First-principles data

formula & case & method & displacement of Se from the lattice site [Å] \\
\hline
corundum (Al$_2$O$_3$) & Se$_{O}$, electrically neutral & DFT (r2SCAN) & 0.16 \\
GaN & Se$_{N}$, net charge +1 e & DFT (r2SCAN) & 0.04 \\